Computed values

When the reactant complex of the gas-phase protolysis Al(CH3)3 + N2H4 → Al(NH2NH)(CH3)2 + CH4 (singlet) is calculated with ωB97M-V//ωB97X-D3(BJ) (remark: not checked against measurements), the enthalpy relative to the separated reactants at 298 K is -102.7 kJ/mol.

When the reactant complex (RC) of Mo(CO)₅ + C₆H₅OH → MoH(OC₆H₅)(CO)₅ (gas phase) (singlet; second reactant: a molecular model of a phenolic hydroxyl; surface modeled: an oxidised carbon mask, or a resist) is calculated with r2SCAN-D4//ωB97X-D3(BJ) (remark: not checked against measurements), the enthalpy relative to the separated reactants at 298 K is -83.9 kJ/mol.

When the post-reaction complex of the ligand exchange NbF₅ + Al(CH₃)₂Cl → NbClF₄ + Al(CH₃)₂F in the gas phase (S = 0) is calculated with ωB97M-V//ωB97X-D3(BJ) (remark: not checked against measurements), the enthalpy relative to the separated reactants at 298 K is -130.1 kJ/mol.

When an intermediate in the gas-phase formation of RhHCl₂ and BH₂Cl from RhCl₃ and BH₃ via ligand exchange (singlet state, old and new bonds both present) is calculated with ωB97M-V//ωB97X-D3(BJ) (remark: not checked against measurements; a ground state's spin is unsure), the enthalpy relative to the separated reactants at 298 K is -126.4 kJ/mol.

When the entrance-channel complex of the gas-phase NbF₅ + Al(C₂H₅)₃ → Nb(C₂H₅)F₄ + Al(C₂H₅)₂F exchange reaction (S = 0) is calculated with r2SCAN-D4//ωB97X-D3(BJ) (remark: not checked against measurements), the enthalpy relative to the separated reactants at 298 K is -43.1 kJ/mol.

We ran r2SCAN-D4//ωB97X-D3(BJ) on an intermediate of the gas-phase ligand exchange Cu(dmap)2 + BH3 → CuH(dmap) + BH2OCH(CH2N(CH3)2)(CH3) (doublet, with both the old and the new bonds; dmap: 1-dimethylamino-2-propoxide) (remark: not checked against measurements) and found that its enthalpy relative to the separated reactants at 298 K is -147.8 kJ/mol.

We ran r2SCAN-D4//ωB97X-D3(BJ) on the reactant complex of the gas-phase abstraction Ru(EtCp)2 + OH → Ru(cyclo[C(CH2CH2)CHCHCHCH])(EtCp) + H2O (doublet) (remark: not checked against measurements) and found that its enthalpy relative to the separated reactants at 298 K is -57.2 kJ/mol.

We ran PW6B95-D3(BJ)//ωB97X-D3(BJ) on the reactant complex of the gas-phase protolysis Ir(MeCp)(cod) + CH3OH → Ir(CH3O)(cod) + MeCpH (singlet; MeCpH: 1-methylcyclopentadiene, cod: 1,5-cyclooctadiene) (remark: not checked against measurements) and found that its enthalpy relative to the separated reactants at 298 K is -27.6 kJ/mol.